With r2SCAN meta-GGA, we obtain for Cd$_3$Hg$_3$Se$_5$Te in No. 156 (-1.5% (10$\bar{1}$0) biaxial strain, out-of-plane dimension fixed) a lowest optical phonon frequency at Γ (imaginary shown as negative) of 13.98 cm-1.
With CHGNet 0.3.0 (machine-learned potential), we obtain for L12 Mn$_3$Ge ([001] axis strained uniaxially by +2.4%) a V/N of 12.2 Å³/atom.
With DFT (PBEsol), we obtain for VCo$_2$Zn in No. 123 a V/N of 11.3 Å³/atom.
Calculations on Ge4S2SeTe in Cm with DFT-LDA yield a V/N of 21.3 Å³/atom.
With r2SCAN meta-GGA, we obtain for LiZrRhSn in F-43m (-2.25% biaxial strain in the (001) plane) a V/N of 16.4 Å³/atom.
Calculations on Ta2W2Mo in I4mm (+3% uniaxial strain along [100]) with EAM (force field) yield a lowest optical phonon frequency at Γ (imaginary shown as negative) of 90.09 cm-1.
Calculations on Ga$_4$NP$_2$As in No. 25 with HISS+SOC yield a V/N of 18.0 Å³/atom.
With r2SCAN+rVV10, we obtain for Sn$_2$PtSeS$_5$ in No. 8 a crystal density of 5.469 g cm⁻³, a mean nearest-neighbour distance of 2.442 Å, a unit-cell parameter a of 6.310 Å, a b lattice parameter of 10.91 Å, a cell length c of 5.930 Å and an angle β between the conventional lattice vectors a and c of 91.33 °.
Calculations on CdTi in No. 187 (in the MgTi lattice) with DFT (PBEsol) yield a DOS within ~0.2 eV of E$_F$ of 0.774 states/eV per atom, an unscreened plasma energy averaged over polarisation directions of 3.251 eV, an ω$_p$ (basal plane) of 3.930 eV, a ρ × λ (directional average) of 19.52 10⁻¹⁶ Ω m² and a basal-plane resistivity scaling figure of merit (ρ$_{0λ}$) of 13.53 10⁻¹⁶ Ω m².
With mBEEF, we obtain for MgRh$_5$ in No. 155 an enthalpy of formation of -0.15 eV atom⁻¹.
With DFT-LDA, we obtain for In4S4TeSe in Imm2 a m$_e$* of 0.22 m0.
Calculations on CaRh$_2$GaSi in No. 107 with PET-OMat-S (machine-learned potential) yield a V/N of 17.8 Å³/atom.
Calculations on CaInGe in No. 12 with SevenNet-0 (machine-learned potential) yield a B$_0$ of 41 GPa.
With r2SCAN meta-GGA, we obtain for LiSe in No. 71 a crystal density of 3.707 g cm⁻³, a mean nearest-neighbour distance of 2.655 Å, a unit-cell parameter a of 3.851 Å, a b lattice parameter of 5.372 Å, a cell length c of 7.442 Å and an average distance from the Li site to its 11 nearest neighbors of 2.984 Å.
With PET-OMat-S (machine-learned potential), we obtain for AlPO$_4$ in No. 4 (biaxial ε$_∥$ = +1.2%, (001) plane) (remark: without LO-TO splitting) a top zone-centre optical mode of 1239 cm-1.
With DFT (PBEsol), we obtain for Hf4PtZn in P4/mmm a DOS within ~0.2 eV of E$_F$ of 0.659 states/eV per atom, a G$_{Hill}$ of 57.57 GPa, an E$_{VRH}$ of 151.6 GPa, an elastic stiffness constant C$_{11}$ of 215.6 GPa, an elastic stiffness constant C$_{12}$ of 95.34 GPa and an elastic stiffness constant C$_{13}$ of 120.4 GPa.